First-principles data

| formula | symmetry | system | experiment | theory | remark | result |
|---|---|---|---|---|---|---|
| LiTaO3 | R3c | Be migration by the interstitial mechanism, rhombohedral, charge +2 | - | HSE06 hybrid DFT | - | migration barrier within the (0 0 1) plane 0.51 eV |
| rutile GeO2 | - | Li diffusing interstitially, charge state +1 | - | CCSD(T) embedded in RPA+ | In this method r2SCAN's two structures are level within 0.03 eV, so they probably aren't its own minimum and saddle, and its own barrier may be higher; this method missed its lab check | migration barrier along [0 0 1] 0.01 eV |
| wurtzite ZnO | - | Pt diffusing interstitially, charge state 0 | - | RPA+ on HSE06's orbitals | this method missed its lab check | migration energy within the (0 0 1) plane 1.32 eV |
| bulk 2H-WSe2 | - | Ag diffusing interstitially, charge state +1 | - | r2SCAN meta-GGA | - | migration barrier within the (0 0 1) plane 0.60 eV |
| ordered crystalline InGaZnO4 | - | Mg diffusing interstitially, charge state +2 | - | HSE06 hybrid DFT | - | migration barrier along [0 1 0] 0.88 eV |
| fcc Ni | - | Mn–vacancy pair moving on the Ni sublattice | Ni (Fm-3m): activation energy of diffusion = 2.9054 eV (for Mn, dilute solute, diffusion couple) | r2SCAN meta-GGA | - | E_mig for 3D diffusion 1.23 eV; highest saddle-point energy for solute jumps 0.81 eV; activation energy for diffusion 2.74 eV; vacancy formation energy (Evf) 1.52 eV; vacancy–solute binding energy (positive values indicate attraction) 0.01 eV |
| monoclinic ZrO2 | - | Nb–vacancy pair moving on the Zr sublattice, charge state -3 | - | RPA+ on r2SCAN's orbitals | this method missed its lab check | migration barrier along [0 0 1] 3.21 eV |
| cubic Lu2O3 | - | Lu vacancy diffusion, ion charge: 3, path: the easiest | - | HSE06 on a learned potential's paths | - | E_mig 2.50 eV |